{"compound": "H-passivated Si(001)-2×1", "system": "band of the scissor of BH2 bonded to Ge and Si (one mode per cell) at the reacting site after the step BH3(g) + H* → BH2* + H2(g) (at a surface Ge atom next to Si), 2.4 nm² cell", "method": "rev-vdW-DF2", "remark": "not checked against measurements; the product may have lower forms", "IR band intensity per simulation cell (electric field along the surface normal) [km/mol]": 7.9}
{"compound": "α-cristobalite SiO2(101) with 2.4 OSiMe3 and 2.4 OH per nm²", "system": "band of the antisymmetric deformation of CH3 bonded to Si (24 modes per cell), 1.6 nm² cell", "method": "r2SCAN+rVV10", "remark": "not checked against measurements; one of several forms of this termination", "IR band intensity per simulation cell (electric field along the surface normal) [km/mol]": 17}